tetragonal Ti$_4$MnRh$_3$ (P4/mmm)
functional: PET-OMat-S (machine-learned potential)
volume: 14.5 Å3/atom